Computed values

the francium sodium silver antimonide FrNa2Ag3Sb2 in R-3m, no. 166 was studied in r²SCAN (remark: doubtful: it relaxed to a cell whose proportions differ from the given one's by over 8%), where its electron band mass equals 0.17 m_e.
Tl2O6BrCl in R3m, no. 160 was studied in r²SCAN, where its arithmetic mean of the Voigt and Reuss shear moduli equals 11.30 GPa, its Young's modulus E in the Hill approximation equals 29.14 GPa, its elastic constant C11 equals 46.36 GPa, its elastic constant C12 equals 19.35 GPa and its elastic constant C13 equals 16.69 GPa.
the magnesium gold fluoride MgAuF5 in P-1, no. 2 was studied in GGA-PBEsol (remark: doubtful), where its hole effective mass (harmonic mean over directions) equals 2.974 m_e.
Co2Sn3Pb in Fmm2 was studied in PET-OMat-S (machine-learned potential), where its cell volume per atom equals 19.3 Å3/atom.